DFT results

- cleavage of the Ga–O bond by aqueous HF2⁻ in the Ga(OH)F(H2O)-OGa(OH)2(H2O) cluster model of Ga2O3, 3 further explicit waters, etchant at 1 mol/L, a path on which the metal first binds the new group: PBE0-D3(BJ)/SMD//B3LYP-D4 (remark: this method missed its lab check; the metal has fewer neighbors than in many solids, so may react far more easily than its film; the metal may hold too few waters; ωB97M-V's barriers on metals are below measured ones; forms with a further bridge, which can be much lower, were left out) ΔG‡ at 25 °C (maximum rise in G from the reactants or any prior minimum) 31.4 kJ mol⁻¹, lg(k/s⁻¹) per bond from Eyring theory at 25 °C and c(etchant) = 1 mol/L 7.3
- 413 MAX phase AlTi4N3: DFT-r2SCAN unit cell dimension a 2.980 Å, lattice parameter c 23.406 Å [experiment: a = 2.99, c = 23.38 Å (hexagonal, 298 K)]
- (01-12) GaF3 with one additional GaF3 unit, reaction Ga* + 3 F* + 2 Sn(acac)2(g) → GaF(acac)2(g) + 2 SnF(acac)(g) at the added Ga atom (originally bonded to 6 F), 2.01 nm² cell: rev-vdW-DF2//r²SCAN+rVV10 (remark: r2SCAN+rVV10 missed its lab check on which materials etch) overall reaction energy per removed atom 0.79 eV
- lutetium-doped ZrO2 in the polar Pca2_1 phase, Lu on 6.25% of cation sites with compensating V_O on 1.56% of O sites, (111) film at +2% biaxial strain, one quasi-random Zr30Lu2O63 cell: DFT-PBEsol (remark: not checked against measurements) mean static dielectric constant at fixed strain 30.4, through-thickness static dielectric constant at fixed strain 29.3, average high-frequency dielectric constant ε_∞ 5.41, ε_11^S (static, a = long axis) 23.6, ε_22^S (static) 31.9, static dielectric constant along the polar c axis at fixed strain 35.6
- zinc-blende Ge0.5Si0.5, Au on the Si site, with the pure elements as reservoirs: r²SCAN with HSE06 band edges (remark: not checked against measurements) formation energy with the Fermi level at midgap 1.61 eV, lowest-formation-energy charge state at midgap 0.00 e
- F adsorbed on clean Ir(111), coverage 15.7 nm⁻², reaction F(g) → F(surface), 0.76 nm² cell: r²SCAN+rVV10 (remark: this method missed its lab check) avg. reaction energy, zero to current coverage -3.48 eV
- Cu (copper) (Fm-3m), interstitial C paired with Ti substituting for Cu, 108-site supercell: PBEsol on rescaled r²SCAN geometries (remark: not checked against measurements; only an order of magnitude, with no vibrational entropy) equilibrium log₁₀[c_pair/(c_1 c_2)] in dilute solution at 100 °C (c_1 and c_2 for unpaired atoms, all concentrations per host atom) 11.2, equilibrium log₁₀[c_pair/(c_1 c_2)] in dilute solution at 400 °C (c_1 and c_2 for unpaired atoms, all concentrations per host atom) 6.6
- formation of the F⁺ fragment ion from gaseous LaOF⁺ by neutral loss of LaO: ωB97M-V//ωB97X-D3(BJ) (remark: not checked against measurements) dissociation energy D_0 15.20 eV
- clean (0001) facet of Ru, tetrakis(dimethylamido)titanium adsorbed on a full inhibitor layer of (dimethylamino)trimethylsilane (bound by SiMe3(NMe2) → SiC5H14N* + ½ H2; 1.9 per nm²), less one molecule per cell,, 1.57 nm² cell: rev-vdW-DF2//r²SCAN+rVV10 (remark: not checked against measurements) molecular adsorption energy, E(surface + molecule) − E(surface) − E(molecule) -1.33 eV
- Al(111)/wz-Al0.67Sc0.33N(0001)/Al(111) heterostructure under short-circuit conditions, 8 cation planes thick, ordered alloy with zigzag chains of the rarer cation, fcc Al strained to fit the film, abrupt single-domain model, with 1/3 H added for each outermost cation at its top interface, polarized toward the top interface: PBEsol on r²SCAN+rVV10 geometries (remark: the same calculation in HSE06 missed its lab check; an electrode reconstructed) electron barrier height for polarization directed away from the interface 0.61 eV, electron Schottky barrier height with polarization pointing toward the interface 0.65 eV, p-type Schottky barrier with polarisation pointing away from the interface 2.18 eV, depth of the valence-band maximum below the electrode Fermi level (P toward the interface) 2.14 eV
- fluorinated anatase TiO2(101) with an F coverage of 10.3 nm⁻², reaction Ti(acac)3* + F* + Hacac(g) → Ti(acac)4* + HF(g) at a top Ti atom (originally bonded to 4 O and 2 F), 1.16 nm² cell: RPBE//r²SCAN+rVV10 (remark: not checked against measurements; a state may be metastable; crowded by its periodic images) reaction energy of ligand uptake 0.99 eV
- barium-doped HfO2 in the polar Pca2_1 phase, Ba on 3.12% of cation sites with compensating V_O on 1.56% of O sites, (001) film at +2% biaxial strain, one quasi-random Hf31BaO63 cell, single domain, axis 1 the long one and 3 along the polarization as counted from fluorite: DFT-r2SCAN (remark: not checked against measurements) stiffness tensor element c44 84 GPa, stiffness tensor element c55 54 GPa, stiffness tensor element c66 96 GPa
- decomposition of *CH2OH to *CH2 and *OH over PtSi(011): non-spin-polarized r²SCAN+rVV10//rev-vdW-DF2 (remark: the same calculation in rev-vdW-DF2 missed its lab check; these minima needn't be the lowest) forward activation energy from the local minimum immediately preceding the transition state 0.607 eV, E_a,rev from the local minimum directly following the TS 1.540 eV
- monoclinic HfO2 (P21/c), interstitial C, net spin 0 μB at charge 0 and 1 μB at charge -1, in a metastable form at charge 0: HISS (remark: a lower electronic state was found; one charge is never the lowest (negative U); such values missed their lab check) vertical emission energy for radiative electron capture at charge state 0 0.69 eV, Franck-Condon photoionization energy for electron release from charge -1 3.85 eV
- the aqueous conversion of [Cu(C6H5O)(H2O)5]⁺ (octahedral, doublet, ligand bound by 1 phenolic O) to [Cu(C6H5O)(H2O)4]⁺ (square pyramidal, doublet, ligand bound by 1 phenolic O), balanced by liquid water; ligand, in any protonation state: phenolate: PBE0-D3(BJ)/SMD//B3LYP-D4 with no outer waters (remark: not checked against measurements) standard Gibbs energy change (ΔG°, 25 °C) -3.0 kJ mol⁻¹
- TiN (Fm-3m): PBEsol on rescaled r²SCAN geometries (remark: not checked against measurements) bulk ballistic conductance per unit area along [111] at room temperature 1.33 ×10¹⁵ S/m²
- amorphous In-Ga-O with In:Ga = 1:1, O atom (bonded to 1 In and 2 Ga; 2.87 Å from the defect) at an O vacancy (charge 0; the missing O was bonded to 1 In and 3 Ga; nearest metals In at 1.5 Å, Ga at 1.6 Å, Ga at 2.7 Å, Ga at 2.7 Å and Ga at 3.1 Å): DFT-r2SCAN (remark: such values missed their lab check; a learned potential made the glass; includes a lasting rearrangement of the glass) ¹⁷O QCC (C_Q) 4.90 MHz, EFG tensor asymmetry 0.51
- gaseous Zn(EtCp)⁺, singlet, cation of: (ethylcyclopentadienyl)zinc: r²SCAN-D4//ωB97X-D3(BJ) singlet–triplet electronic energy gap (E_T − E_S) 0.04 eV
- InGaZnO4 (amorphous, low density, 5.53 g/cm³), O atom (bonded to 1 In, 1 Ga and 1 Zn at 1.82 to 2.09 Å), defect-free, quenched sample 5: r²SCAN with semicore states (remark: such values missed their lab check; a learned potential made the glass) ¹⁷O QCC (C_Q) 4.17 MHz
- pre-reaction complex for the gas-phase abstraction reaction MoF6 + H → MoF5 + HF, doublet: r²SCAN-D4//ωB97X-D3(BJ) (remark: not checked against measurements) 298 K enthalpy referenced to the isolated reactants 0.8 kJ mol⁻¹
- TiAl (titanium aluminide) (P4/mmm), (111) CTB, under 2% compressive biaxial strain in the plane: RPBE on r²SCAN geometries (remark: not checked against measurements) planar fault energy 84.3 mJ/m²
- Al3Sc (Pm-3m), free-standing 1.02 nm thick (100) film, 5 atomic layers, both faces Al-terminated, with 6 N atoms/nm² adsorbed in an ordered layer on the top face: DFT-r2SCAN relaxed interlayer distance between layers 1 and 2 from the top 2.097 Å, relaxed interlayer distance between layers 2 and 3 from the top 2.131 Å, relaxed interlayer distance between layers 3 and 4 from the top 2.056 Å
- amorphous Si2N2O (1.7 NH2/nm², 3.4 OH/nm², 3.4 NH/nm²), reaction O-H* + Ru(tmm)(CO)3 → O-Ru(CO)3(tmm·H)* (Ru(tmm)(CO)3 = tricarbonyl(trimethylenemethane)ruthenium) at a full inhibitor layer of (dimethylamino)trimethylsilane (bound by SiMe3(NMe2) + H* → SiC3H9* + C2H7N; 2.5 per nm²), less one molecule per cell,, 1.18 nm² cell, gas at 10 Pa: transition-state theory on rev-vdW-DF2//r²SCAN+rVV10 (remark: not checked against measurements; its edge-sharing tetrahedra may be unusually reactive; one patch of a glass that a learned potential made; the slab has a lower form; with estimated vibrations) log10[k(250 °C)/s⁻¹] for the adsorbed precursor state reacting -8.5
- amorphous indium gallium zinc oxide with an atomic ratio of In:Ga:Zn = 2:1:1, O atom (of a hydroxyl; neighbours Ga at 1.89 Å (which has 4 O), In at 2.22 Å (6 O); H at 0.966 Å; 0.97 Å from the defect) at interstitial H (charge +1; as a hydroxyl; nearest metals Ga at 2.5 Å, In at 2.7 Å, In at 3.0 Å, In at 3.3 Å and Zn at 3.5 Å): HSE06 ΔSCF on r²SCAN geometries (remark: a learned potential made the glass; without the cell's charged background, about 0.2 eV higher per unit of positive charge) O 1s core-level binding energy shift relative to the O average in the defect-free film 2.37 eV
- gas-phase dissociative electron attachment e⁻ + MoCl(NMe2) → Mo(NMe2)⁻ + Cl: ωB97M-V//ωB97X-D3(BJ) (remark: not checked against measurements) thermodynamic threshold energy at 0 K 3.93 eV
- H-transfer step from adsorbed C2H6 to the Rh(111) surface, C2H6* → C2H5* + H*: rev-vdW-DF2 (remark: not checked against measurements) reaction energy for separately adsorbed reactants and products 0.00 eV
- intermediate minimum on the potential energy surface for the gas-phase oxidative addition Co(CO)3 + SiH2Cl2 → CoH(SiHCl2)(CO)3, doublet, with both the old and the new bonds, off the path: ωB97X-D3(BJ) scissile Si–H bond distance 1.66 Å, silicon-hydrogen bond order from Mayer analysis for the bond that the reaction breaks 0.50, Co-Si internuclear distance for the bond formed in going from reactants to products 2.32 Å, Mayer bond index of the Co-Si bond that the reaction creates 0.65, Co-H internuclear distance for the bond formed in going from reactants to products 1.57 Å, Mayer bond index of the Co-H bond that the reaction creates 0.45
- gas-phase ligand exchange between SiHCl3 and TiCl4 to form SiCl4 and TiHCl3: PBE0-D3(BJ)//ωB97X-D3(BJ) (remark: not checked against measurements) activation enthalpy at 298 K relative to the separated reactants on the singlet surface 111.8 kJ mol⁻¹
- gas-phase reaction Co(MeCp)(chd) → Co(MeCp) + chd, chd: 1,3-cyclohexadiene: a collision-limit estimate on r²SCAN-D4//PBE0-D3(BJ) (remark: not checked against measurements) common logarithm of an upper bound on the high-pressure-limit rate constant in s⁻¹ at 200 °C -14.6, common logarithm of an upper bound on the high-pressure-limit rate constant in s⁻¹ at 300 °C -8.4, common logarithm of an upper bound on the high-pressure-limit rate constant in s⁻¹ at 400 °C -4.1
- Si(001)-2x1 with a chemisorbed H layer, band of the bend of SiH bonded to three Si (4 modes per cell) at the reacting site after the step H* + H* → H2(g) (with one atom from each of two neighbouring top atoms that aren't dimerised (SiH-H and SiH-H); each site atom also has an outer H), 2.4 nm² cell: DFT-PBEsol (remark: the product may have lower forms) intensity-weighted mean harmonic frequency 591 1/cm
- amorphous In-Ga-O with In:Ga = 2:1, Ga atom (bonded to 4 O; to 5 O without the defect; 2.23 Å from the defect) at an O vacancy (charge +2; the missing O was bonded to 2 In and 2 Ga; nearest metals Ga at 2.2 Å, In at 2.6 Å, In at 2.7 Å, Ga at 2.7 Å and Ga at 3.4 Å): HSE06 on r²SCAN geometries (remark: such values missed their lab check; a learned potential made the glass) ⁷¹Ga quadrupole coupling constant (C_Q) 18.2 MHz
- H3PO4-mediated In–N bond scission in the InN model cluster InCl2(H2O)-NH2 in water, 3 further explicit waters, etchant at 1 mol/L, a path on which the metal first binds the new group: ωB97M-V/SMD//B3LYP-D4 (remark: this method missed its lab check; includes the metal's uptake of water; the metal may hold too few waters) G(reactant complex) − G(separated reactants) at 25 °C -38.4 kJ mol⁻¹, ΔG of TS1 for In-O bond formation at 25 °C with respect to the separate reactants -10.1 kJ mol⁻¹, free energy at 25 °C of the intermediate with the bond unbroken and a new non-aqua ligand on the metal centre, relative to the isolated reactants -56.8 kJ mol⁻¹, Gibbs free energy of TS2 (In–N bond cleavage) relative to the separated reactants at 25 °C 11.4 kJ mol⁻¹, ΔG of the product complex vs. separated reactants (25 °C) -47.8 kJ mol⁻¹